DFT results

[rev-vdW-DF2] SiTe3O in Cm: avg. 1NN shell distance (Si site) = 2.673 Å
[rev-vdW-DF2] SiTe3S in Cm: avg. 1NN shell distance (Si site) = 2.727 Å